- LiNbO3 in R3c, LiNbO3-type structure, in shear on (11-20) along [1-100], other stresses relaxed: RPBE (remark: not checked against measurements; the crystal gives way abruptly) engineering shear strain γ at the ideal shear strength 14.4 %
- Mn + Se system (two neutral atoms in free space), lowest-lying electronic state obtained: scalar-relativistic r²SCAN highest occupied molecular orbital energy at a separation of 0.25 Å -3.01 eV, highest occupied molecular orbital energy at a separation of 0.3 Å -4.20 eV, highest occupied molecular orbital energy at a separation of 0.35 Å -1.80 eV, highest occupied molecular orbital energy at a separation of 0.4 Å -2.59 eV, highest occupied molecular orbital energy at a separation of 0.45 Å -2.35 eV, highest occupied molecular orbital energy at a separation of 0.5 Å -2.08 eV